Simulation summary

- CaSrSn2O6 in P4/mmm: HSE06@PBE theoretical VBM–CBM gap 3.32 eV